| Crystal | System | Functional | Remark | Ta 4f7/2 binding energy shift relative to the substrate peak [eV] |
|---|---|---|---|---|
| clean, distorted cubic TaN(100) surface | surface Ta atom (bonded to H and 5 N; 0.6 Å below the adsorbate-free surface's top heavy atom) beside intact adsorbed SiH(NMe2)3, adsorbed at a surface density of 0.65 × 10¹⁴ per cm² | RPBE ΔSCF on r2SCAN+rVV10 geometries | its lab check passed, but had no case like this; the thin slab distorts; the surface is metastable, as it has a lower form; the slab is probably too thin, so it may be 0.4 eV off | -0.21 |